DFT results

Calculations on Ba₂ZrRuO₆ (space group Fm-3m, no. 225) (-1% biaxial strain parallel to (001)) with PBEsol yield a magnetic moment per atom of 0.2 Bohr magnetons per atom.
With WC, we obtain for L12 Fe₃Ni (space group Pm-3m, no. 221) (uniaxial strain ε = -1% along [001]) a magnetic moment per atom of 1.4 Bohr magnetons per atom.
With rev-vdW-DF2, we obtain for cobaltous chloride (CoCl₂) (space group C2/m, no. 12) (in the FeCl₂ lattice) a magnetic moment per atom of 0.0 Bohr magnetons per atom.
With LDA, we obtain for Ni3Cu4 (space group C2/m) (+1.5% uniaxial strain along [010]) a magnetic moment per atom of 0.0 Bohr magnetons per atom.
Calculations on CoCu (space group P-6m2, no. 187) with PBE yield a magnetic moment per atom of 0.8 Bohr magnetons per atom.
Calculations on Cu7Co (space group Pmmm) with vdW-DF-C09 yield a magnetic moment per atom of 0.2 Bohr magnetons per atom.
With LDA, we obtain for BaCaMn₂O₆ (space group P-6m2, no. 187) (in the BaSrMn₂O₆ lattice) a magnetic moment per atom of 0.6 Bohr magnetons per atom.
With MS2, we obtain for a 2D sheet of titanium(III) bromide (TiBr₃) a magnetic moment per atom of 0.2 Bohr magnetons per atom.
Calculations on CoPtNi₂ (space group Pmm2, no. 25) with PBE yield a magnetic moment per atom of 0.9 Bohr magnetons per atom.
With r²SCAN, we obtain for Ag₂CoSn (space group Fm-3m, no. 225) a magnetic moment per atom of 0.5 Bohr magnetons per atom.
Calculations on Cs₂NiF₅ (space group C2/m, no. 12) with r²SCAN yield a magnetic moment per atom of 0.0 Bohr magnetons per atom.
Calculations on SrFeO₂ (space group P4/mmm, no. 123) with LDA yield a magnetic moment per atom of 0.6 Bohr magnetons per atom.
With PBE, we obtain for LaFe₃Sn₂ (space group P6/mmm, no. 191) a magnetic moment per atom of 1.0 Bohr magnetons per atom.
Experimentally, unstrained CdCr2S4 (spinel, Fd-3m) has a saturation moment per atom of 0.86 μB. Calculations on cadmium thiochromite thiospinel (+1% biaxial strain parallel to (001)) with PBEsol yield a magnetic moment per atom of 0.9 Bohr magnetons per atom.
With LDA, we obtain for nickelous oxide (NiO) (space group R-3m, no. 166) (uniaxial strain ε = -1.5% along [11-20]) a magnetic moment per atom of 0.0 Bohr magnetons per atom.
Calculations on FeCoPd₂ (space group Cmmm, no. 65) with LDA yield a magnetic moment per atom of 1.4 Bohr magnetons per atom.